monoclinic hafnium(IV) oxide, Cr atom occupying a Hf lattice site, M_tot = 2 μ_B at q = +2, M_tot = 1 μ_B at q = +1 by DD-r2SCAN (remark: the same atoms are lower as another defect; from an extrapolated curve; such values missed their lab check) → Franck–Condon shift dFC in charge state +2, from the geometry of charge state +1 1.19 eV, Huang–Rhys S of the final charge state +2 after a vertical transition at the geometry of charge state +1 41